{"compound": "Si(nPr)Cl3 adsorbed on bare W(110)", "system": "coverage 0.88 per nm², intact", "method": "rev-vdW-DF2", "remark": "at best metastable, as a reacted form is lower in r2SCAN+rVV10", "shortest bond from adsorbate Cl to surface W [Å]": 2.72}